B6O [R-3m], N substituting for O, 25% N / HSE06 hybrid DFT / calculated maximum bandgap in the neighbourhood of the Fermi energy: 1.462 eV / calculated ε(lowest unoccupied) − ε(highest occupied): 0.730 eV / net spin magnetization integrated over the cell: 1 μB / largest local spin magnetic moment μ_spin: 0.422 μB
cesium chlorostannate (Cs₂SnCl₆) [Fm3̄m] / HSE06@PBE (remark: doubtful) / calculated maximum bandgap in the neighbourhood of the Fermi energy: 3.871 eV; vs experiment: band gap = 3.9 eV (vacancy-ordered double perovskite)
wurtzite cadmium monoxide, with -1% equibiaxial strain applied parallel to (0001) / SCAN / calculated maximum bandgap in the neighbourhood of the Fermi energy: 0.242 eV / calculated ε(lowest unoccupied) − ε(highest occupied): 0.055 eV; vs experiment: CdO (Fm-3m): optical gap = 2.29 eV (polycrystal, direct, Burstein-shifted, electron concentration 0.9 to 1.6e20 cm-3, photocurrent quantum yield spectra)
PbSnGe₂Se₄ [Pm], In_{Ge} (site 2 of 2), at a (001) biaxial strain of +2.25% (ordered structure's axes), site fraction 1/8 / rVV10 (remark: doubtful) / calculated maximum bandgap in the neighbourhood of the Fermi energy: 0.666 eV
H₄AsF [P6₃mc] / PBE0@PBE / calculated maximum bandgap in the neighbourhood of the Fermi energy: 6.735 eV / calculated ε(lowest unoccupied) − ε(highest occupied): 6.735 eV
Hf₂ZrBa₃O₉ [P4/mmm], Bi_{Hf}, 1-in-4 replacement / GGA-PBEsol / calculated maximum bandgap in the neighbourhood of the Fermi energy: 1.480 eV / calculated ε(lowest unoccupied) − ε(highest occupied): 0.000 eV
W4SeTe7 [Pm] / HSE03 / calculated maximum bandgap in the neighbourhood of the Fermi energy: 1.046 eV / calculated ε(lowest unoccupied) − ε(highest occupied): 1.046 eV
wurtzite AlN [P63mc], neutral N vacancy, under -1.5% of biaxial strain in the (0001) plane, 36-atom cell / GGA-PBE / calculated maximum bandgap in the neighbourhood of the Fermi energy: 2.677 eV / calculated ε(lowest unoccupied) − ε(highest occupied): 0.058 eV; vs experiment: undoped AlN (hexagonal, P63mc): band gap = 6.0 eV
ordered AlSb₀.₂₅As₀.₇₅ [P4̄3m], Si_{As}, 1-in-12 replacement / GGA-PBEsol / calculated maximum bandgap in the neighbourhood of the Fermi energy: 0.490 eV / calculated ε(lowest unoccupied) − ε(highest occupied): 0.000 eV
MgCdSe2 [P3m1], P substituting for Se (next to 1 Cd and 3 Mg), 25% P / DFT-LDA / calculated maximum bandgap in the neighbourhood of the Fermi energy: 0.780 eV / calculated ε(lowest unoccupied) − ε(highest occupied): 0.000 eV
CoMg₂O₄ [Fd3̄m] / GGA-PBE (remark: doubtful) / calculated maximum bandgap in the neighbourhood of the Fermi energy: 0.452 eV / calculated ε(lowest unoccupied) − ε(highest occupied): 0.452 eV
BiSb3Se2Te4, neutral Se vacancy (next to 1 Bi and 5 Sb) in a sheet, 20-atom cell / LAK / calculated maximum bandgap in the neighbourhood of the Fermi energy: 0.515 eV / calculated ε(lowest unoccupied) − ε(highest occupied): 0.452 eV